| Compound | Space group | System | Method | Remark | Result |
|---|---|---|---|---|---|
| KNaSb2O6 | R3 | - | MACE-MPA-0 (machine-learned potential) | - | compression modulus 51 GPa |
| ordered ZrPtSi0.5Ge1.5 | Pm | - | DFT (r2SCAN) | - | DOS near EF (about ±0.4 eV) 0.382 states/eV per atom |
| nickel diphosphide (NiP2) | - | (001) slab, ~14 Å thick, outermost P replaced by Se | DFT (PBEsol) | - | work function φ 4.82 eV |
| epsilon-indium monoselenide | - | In_i⁰ defect, biaxially strained by +2% in the (0001) plane, cell of 32 atoms | DFT (LDA) | - | calculated occupied-unoccupied gap 0.000 eV |
| Al5GaN6 | Cm | Ga_Al⁰ defect (site 3 of 5), 36 atoms/cell | DFT (PBE) | - | mean radial shift ⟨Δr⟩ of the defect's first neighbours (negative if inward) 0.054 angstrom; maximum change in position of a host atom 0.063 angstrom |
| HfSnO4 | Cmmm | (100) surface, 13.6 Å film | DFT (PBEsol) | - | nearest-neighbor distance averaged over all atoms 2.025 angstrom; slab thickness between the outermost nuclei 12.97 angstrom; shortest interatomic distance 1.966 angstrom |
| InBNSb(11-20) slab | R3m | thickness t = 3.6 Å | PET-MAD-S 1.6 (machine-learned potential) | - | surface energy σ 0.45 J/m^2 |
| ordered Cs0.5K0.5HF2(100) slab | I422 | thickness t = 8.9 Å | PBE+D3(BJ) | doubtful: the cells may differ in a second way, such as a distortion that only some of them made, so their differences needn't come from the stated change | ionization potential 7.49 eV |